compound, space group, functional, result
SnGe2Te3, P21/m, GGA-PBEsol, average nearest-neighbor distance around Te (CN = 3) 2.824 Å
NbTi2TeSe5, Cm, r²SCAN+rVV10, average nearest-neighbor distance around Te (CN = 3) 2.772 Å; average nearest-neighbor distance around Se (CN = 3) 2.569 Å